Formula, Symmetry, Case, Method, Calculated smallest valence-to-conduction band gap at the same k-point [eV], lab value
zinc-blende GaAs, "F-43m, #216", "(110)-oriented surface, thickness t = 6.0 Å", HSE06@PBE, 1.545, "bulk GaAs (zincblende, F-43m): band gap = 1.43 eV"